Computed values

DFT (PBEsol) gives a neutral Al monovacancy (V_Al) in trigonal Y3AuAl3Si2 (space group P31m) (54 atoms per supercell) a DOS within ~0.4 eV of EF of 0.441 states/eV per atom.
r2SCAN meta-GGA gives a Pb dopant on an Au site (Pb_Au) in hexagonal KAuTe (space group P63/mmc) (doped with 12.5% lead) a cell parameter a of 4.768 Å, a unit cell dimension c of 9.912 Å, an avg. dopant–NN distance (3 neighbors) of 3.035 Å and a lattice volume change on a per-atom basis of 3.598 %.
DFT (PBEsol) gives the (1 1 0) facet of tetragonal SrAg2Al2 (space group P4/nmm) (slab thickness = 8.8 Å) a theoretical band-gap energy of 0.00 eV.
PET-MAD-S 1.6 (machine-learned potential) predicts that tetragonal Ba5AuAg4 (space group P4/mmm) has an isotropic shear modulus μ (Hill approximation) of 12.56 GPa, an aggregate Young's modulus Y (VRH) of 33.33 GPa, an elastic stiffness c11 of 47.92 GPa, an elastic stiffness c12 of 24.78 GPa, an elastic stiffness c13 of 24.09 GPa and an elastic stiffness c33 of 47.32 GPa.
HSE03 gives a neutral Nb monovacancy (V_Nb) in tetragonal Cs2NbBr2I4 (space group I4/mmm) (36 atoms per supercell) a DOS within ~0.4 eV of EF of 0.446 states/eV per atom.
EV93 gives a Li dopant on a Sn site (Li_Sn) in tetragonal Cd3SnSe4 (space group I-42m) (sublattice concentration 1/4) (remark: doubtful: the moment doesn't fit the electron count, so bands are partly filled on this k-mesh) a net magnetic moment of the simulation cell (spin only) of 0.780 Bohr magnetons and a largest on-site spin moment of 0.082 Bohr magnetons.
CAM-B3LYP gives a Mo dopant on a Zn site (Mo_Zn) in stannite-type CZTS (sublattice concentration 1/5) (remark: doubtful: the k-mesh, or the interpolation on it, may be too coarse) a theoretical widest gap in the density of states around EF of 1.138 eV and a theoretical gap between the highest occupied and lowest unoccupied levels of 0.532 eV.
r2SCAN meta-GGA predicts that a neutral Zr-on-Zn antisite (Zr_Zn) in hexagonal Zr5ZnSb3 (space group P63/mcm) (36 atoms per supercell) has a mean outward displacement of first-shell atoms from the defect site of 0.113 Å and a largest displacement magnitude among host-lattice atoms of 0.162 Å.
HSE06 hybrid DFT gives a P dopant on a Se site (P_Se) (next to 3 Cd and 3 Pb) in monoclinic Pb4CdSe2Te3 (space group Cm) (sublattice concentration 1/6) (remark: doubtful: it includes the strain energy of another functional's geometry) a substitution energy E_sub of 2.15 eV.
r2SCAN+rVV10 predicts that the (1 0 1) facet of tetragonal Ti4CoAg (space group P4/mmm) (slab thickness = 11.3 Å) has a work function Φ of 3.46 eV.
rVV10 gives the (1 0 0) facet of tetragonal Np2Ni2In (space group P4/mbm) (slab thickness = 10.5 Å) (remark: not the ground state; doubtful: it includes the strain energy of another functional's geometry) a surface energy per unit area of 1.52 J m⁻².
r2SCAN meta-GGA predicts that a Hf dopant on a Ti site (Hf_Ti) (14-fold site) in orthorhombic ordered TiFe2Al0.5Ga0.5 (space group Pmma) (doped with 25% hafnium) (remark: doubtful: the cells may be in different spin or electronic states, so their differences needn't come from the stated change) has a DOS within ~0.4 eV of EF of 0.595 states/eV per atom, a spin polarisation near the Fermi level of -20.83 %, a net magnetic moment of the simulation cell (spin only) of 11.44 Bohr magnetons and a largest on-site spin moment of 2.296 Bohr magnetons.